Simulation summary

reaction AlH3(N(CH3)3)* → AlH2(N(CH3)3)* + H* on Rh(111) precovered with 2.5 Me-amd per nm², 1.57 nm² cell, Me-amd: N,N'-dimethylacetamidinate by optB88-vdW//rev-vdW-DF2 (remark: the same calculation in rev-vdW-DF2 missed its lab check on clean surfaces' barriers) → saddle-point energy with respect to the gaseous reactant -3.02 eV
reaction Ru(hfac)2(CO)2* → Ru(hfac)2(CO)* + CO* on Ru(0001) precovered with 5.0 H per nm², 1.59 nm² cell, hfac: hexafluoroacetylacetonate by optB88-vdW//rev-vdW-DF2 (remark: the same calculation in rev-vdW-DF2 missed its lab check on clean surfaces' barriers; the search may have missed a lower arrangement of the layer; any barrier to entering the layer is left out) → saddle-point energy with respect to the gaseous reactant -2.96 eV
loss of one H atom from adsorbed CH3OH to the Mo(110) surface, leaving CH3O* and H*, at an oxygen precoverage of 10.7 atoms per nm², lateral cell area: 1.12 nm² by r2SCAN+rVV10//rev-vdW-DF2 (remark: the same calculation in rev-vdW-DF2 missed its lab check on clean surfaces' barriers; the layer has a lower arrangement that the search missed; any barrier to entering the layer is left out) → saddle-point energy with respect to the gaseous reactant -0.46 eV